Calculated properties

Q: What does PBEsol give for iron replacing palladium (site 4 of 4) in Zr2Pd9Zn (space group P4/mmm) (1 in 36)?
A: The density of states within about 0.4 eV of the Fermi level is 0.469 states/eV per atom, the spin polarisation near the Fermi level is -15.64 %, the net spin moment of the cell is 4.313 μB and the largest spin moment on one atom is 3.090 μB.

Task: estimate the r²SCAN result for Cd substituting for Au in BaMg2Au (space group R3m) (1 in 8) (remark: doubtful).
Answer: substitution energy 1.23 eV

Task: estimate the rev-vdW-DF2 result for the neutral zinc vacancy in Mg4Zn3 (space group P6/mmm) (42-atom cell, Zn-rich) (remark: doubtful: it includes the strain energy of another functional's geometry).
Answer: formation energy 0.42 eV

Q: What does BEEF-vdW give for hafnium replacing strontium in SrZn4Ge3 (space group P4/mmm) (25% Hf)?
A: The density of states within about 0.4 eV of the Fermi level is 0.262 states/eV per atom.

Q: What does PET-OMAD-S (machine-learned potential) give for Sr2RuGa (space group R3m)?
A: The elastic constant C11 is 72.24 GPa, the elastic constant C12 is 37.47 GPa, the elastic constant C13 is 0.05 GPa, the elastic constant C33 is -0.07 GPa and the elastic constant C44 is -0.02 GPa.

Task: estimate the PET-OMat-S+D3(BJ) (machine-learned potential) result for the (11-20) surface of Li2HCl (space group R-3m) (8.3 Å film).
Answer: surface energy 0.51 J/m²

Q: What does LDA give for InHS (space group P-1)?
A: The calculated widest gap near the Fermi level is 1.521 eV and the calculated gap between filled and empty levels is 1.521 eV.

Task: estimate the AM05 result for Ag12SnGeS2O16 (space group I-4m2) (remark: doubtful: it includes the strain energy of another functional's geometry).
Answer: formation energy -0.69 eV per atom

Q: What does GAM give for germanium replacing thallium in Sr2TlSbO6 (space group R-3) (1 in 4)?
A: The calculated widest gap near the Fermi level is 0.896 eV and the calculated gap between filled and empty levels is 0.000 eV.

Task: estimate the r²SCAN result for Mg3Ag4Al (space group I4/mmm).
Answer: formation energy -0.19 eV per atom

Q: What does r²SCAN+SOC give for the (100) surface of SrPdRuGe2 (space group I-4m2) (6.3 Å film)?
A: The work function is 3.80 eV.

Q: What does HSE12s give for PtCoGe (11-20) (space group P3m1) (4.0 Å film) (remark: doubtful)?
A: The work function is 4.65 eV.